Calculated properties

LDA on r²SCAN+rVV10 geometries gives a freestanding (101)-oriented tetragonal Hf₀.₅Zr₀.₅O₂ (P42/nmc) thin film with a thickness of 5 cation layers (clean (2×1) surface unit cell, Hf planes alternating with Zr planes, indexed to a 3.6 × 3.6 × 5.2 Å bulk cell) (remark: not checked against measurements) a surface energy (mean of both faces) of 1.44 J/m², an energy relative to the bulk monoclinic (P21/c) phase of 490.6 meV per cation, an energy of the crystal that it was cut from relative to the bulk monoclinic (P21/c) phase of 84.7 meV per cation and a magnitude of the difference between its faces' vacuum levels of 0.01 eV.
rev-vdW-DF2 on r²SCAN+rVV10 geometries gives one H2 molecule in vitreous ZrO₂ (lowest-energy site in one cell, centered 2.45 Å from the nearest atom of the pristine glass, shortest contact H–O 2.38 Å) (remark: not checked against measurements; a learned potential made the glass; for the intact gas, which may also react with the glass) a solution energy (from the free gas, negative if bound) of 0.15 eV.
PBEsol ΔSCF on r²SCAN+rVV10 geometries predicts that an O atom (in C3H9HfO3; bonded to C and Hf; accepting an H bond from O; one of 3 alike) of the adsorbed product of the step O-H* + Hf(OMe)4 → O-Hf(OMe)3* + MeOH on α-cristobalite SiO2(101) with 4.9 single silanols per nm² (coverage 0.61 per nm²) (remark: its lab check passed, but had no case like this; the product may have lower forms) has a core-level O 1s binding energy (from the vacuum level of the adsorbate-free surface, calibrated to one measured line) of 537.33 eV and a core-level O 1s binding-energy shift (relative to the substrate's own line) of -0.61 eV.
HSE06 gives a vacancy of O next to a vacancy of O in monoclinic HfO2 (space group P21/c) (charge +1, spin 1/2, on the O site with 4 Hf at a mean 2.20 Å and the O site with 3 Hf at a mean 2.08 Å, about C1 symmetry, nucleus: Hf with 5 O at 2.02 to 2.16 Å, 4.06 Å from the atom with the most spin) a net spin on the atom (in its Voronoi cell) of 0.142 electrons, a net s spin on the atom (in its PAW sphere) of 0.001 electrons, a net p spin on the atom (in its PAW sphere) of 0.004 electrons and a net d spin on the atom (in its PAW sphere) of 0.039 electrons.
r²SCAN-D4//ωB97X-D3(BJ) predicts that the gas-phase EI fragmentation CHF₂CN + e⁻ → [CF₂CN]⁺ + H + 2e⁻ (parent molecule: difluoroacetonitrile) has a thermochemical threshold energy at 0 K of 13.34 eV.
HSE06-D3(BJ)//r²SCAN+rVV10 gives the reaction C2H5* → H* + C2H4(g) (β-hydride elimination; the group's β H atom goes to a surface P atom that is bonded to its site) at the two atoms of one dimer (In-C2H5 and bare P) on otherwise clean (2×4)-reconstructed (001) surface of InP with mixed dimers (cell cross-section 2.77 nm² parallel to the surface) (remark: not checked against measurements) an activation barrier of 0.99 eV and a reverse barrier (from the adsorbed products) of 0.35 eV.
RPBE//rev-vdW-DF2 gives the dissociation of adsorbed Ru(CH₂CHCHCH₂)(CO)₃ into adsorbed Ru(CH₂CHCHCH)(CO)₃ and H on Ru(0001) an activation barrier from the adsorbed reactant of 0.33 eV and an energy of the transition state relative to the gas-phase reactant of -1.28 eV.
rev-vdW-DF2 gives SiHF₂ on Si-terminated CoSi₂(111) (remark: this method missed its lab check) a formation energy (against HF(g), SiH4(g) and H2(g)) of -3.32 eV.
HSE06 on r²SCAN+rVV10 geometries gives rutile-phase TiO₂ containing 1 Sc and 1 V in place of Ti atoms per 8 formula units (lowest in energy of the arrangements tried, cell shape and volume relaxed, space group P1) (remark: not checked against measurements) a calculated band gap of 3.16 eV.
r²SCAN+rVV10 gives hexafluorobutadiene adsorbed on bare anatase TiO2(101) (non-dissociative adsorption, θ = 0.86 nm⁻²) (remark: at best metastable, as a reacted form is lower in r2SCAN+rVV10) a net Bader charge on the adsorbate of 0.00 e and a vacuum level shift on adsorption of -0.61 eV.
ωB97M-V//r²SCAN+rVV10 gives hydroxylated bixbyite In₂O₃(111) (3.4 bridging OH per nm²) with adsorbed PH₃ (non-dissociative adsorption, θ = 0.56 nm⁻²) (remark: not checked against measurements) an adsorption energy (negative if bound) of -0.58 eV.
r²SCAN+rVV10//rev-vdW-DF2 gives the dissociation of adsorbed H₂O into adsorbed OH and H on Rh(211) (remark: the same calculation in rev-vdW-DF2 missed its lab check; the slab's lower magnetic state isn't used) an activation barrier from the adsorbed reactant of 0.65 eV and an energy of the transition state relative to the gas-phase reactant of -0.15 eV.
HISS gives O interstitial in 2:1:1 (In:Ga:Zn) amorphous In-Ga-Zn oxide (at a site where it rests at charge 0 as a peroxide ion, with O bonded to Ga at 1.87 Å, In at 2.22 Å, and O bonded to Zn at 2.12 Å, In at 2.13 Å, In at 2.50 Å) (remark: a learned potential made the glass; not checked against measurements, and a related check on crystals missed; one site in one model; includes a lasting rearrangement of the glass) a transition level below conduction band (0/-2) of 1.47 eV and a transition level above valence band (0/-2) of 1.90 eV.
B3LYP-D4/C-PCM with no outer waters predicts that aqueous [Ti(C6H4O2)(OH)3(H2O)]⁻ (distorted octahedral, singlet, ligand bound by 2 phenolic O; ligand, in any protonation state: catecholate) has a highest harmonic wavenumber of 3834 cm-1.
PBEsol on HSE06 geometries predicts that a vacancy of B in BN (space group F-43m) (charge -2, spin 1/2, about C3v symmetry, nucleus: N with 3 B at 1.52 Å, with the most spin) (remark: not a gapped ground state in this method) has an isotropic ¹⁴N hyperfine coupling a of 31.7 MHz, an axial ¹⁴N hyperfine coupling b (A∥ = a + 2b) of 22.8 MHz, a quadrupole coupling eQVzz/h of ¹⁴N of 0.33 MHz and a net spin on the atom (in its Voronoi cell) of 0.433 electrons.
TASK on r²SCAN geometries predicts that InP (F-43m) at 6.25% Ge occupancy of the P site (1.2×10²¹ Ge atoms per cm³) (periodic impurity array (q = 0), undoped r2SCAN+rVV10 latt. params., w/o SOC) (remark: not checked against measurements) has a spectral weight kept by the unfolded band (at the Fermi surface) of 62 %, a share of the band on Ge (at the Fermi surface) of 17 % and a share of the band on the replaced atom before doping (at the Fermi surface) of 4.6 %.